DFT (r2SCAN) predicts that Ga2InNSb2 [Cm] has a mean density of states in a window of roughly ±0.4 eV centred on E_F of 0.068 states/eV per atom. DFT (PBEsol) predicts that TaRh2 [P21/m] has a mean density of states in a window of roughly ±0.4 eV centred on E_F of 0.668 states/eV per atom. SOGGA gives Co3InC [Pm-3m] a mean density of states in a window of roughly ±0.4 eV centred on E_F of 0.871 states/eV per atom. hybrid DFT (HSE06) predicts that ordered K0.5Rb0.5F2 [Cmmm] (remark: doubtful: the average over energy may be far from the value at the Fermi level itself, and can even change the other way) has a mean density of states in a window of roughly ±0.4 eV centred on E_F of 0.831 states/eV per atom. DFT (PBEsol) predicts that ordered In2.5Ga0.5S4 [I-4] (at 2 GPa) has a mean density of states in a window of roughly ±0.4 eV centred on E_F of 0.229 states/eV per atom. DFT (PBEsol) predicts that PdNiP [P-62m] has a mean density of states in a window of roughly ±0.4 eV centred on E_F of 0.539 states/eV per atom. hybrid DFT (HSE06) gives Sr2CaIn3Bi6 [C2/m] ([001], [010] shear strain component = +3%) a mean density of states in a window of roughly ±0.4 eV centred on E_F of 0.387 states/eV per atom, an elastic strain energy of 1.008 meV per atom and a shear component of the stress tensor of 0.370 GPa. rMS-RPBEl gives HfTa4NbC6 [P3m1] a mean density of states in a window of roughly ±0.4 eV centred on E_F of 0.294 states/eV per atom. TM gives A15 V3Sn a mean density of states in a window of roughly ±0.4 eV centred on E_F of 1.337 states/eV per atom. BLYP predicts that ZrNb2N3 [P-6m2] has a mean density of states in a window of roughly ±0.4 eV centred on E_F of 0.333 states/eV per atom. DFT (PBEsol) gives In4TeN3 [Pm-3m] a mean density of states in a window of roughly ±0.4 eV centred on E_F of 0.140 states/eV per atom, a Hill-averaged shear modulus G_H of 56.05 GPa, a VRH Young's modulus of 141.5 GPa, a maximum zone-centre phonon frequency ω_max of the modelled cell of 305.4 cm⁻¹, a Poisson's ratio ν_H in the Hill approximation of 0.262 and a longitudinal acoustic velocity (polycrystalline average) of 4.825 km s⁻¹. mBEEF gives ZnHg2Te3 [I212121] a mean density of states in a window of roughly ±0.4 eV centred on E_F of 0.068 states/eV per atom.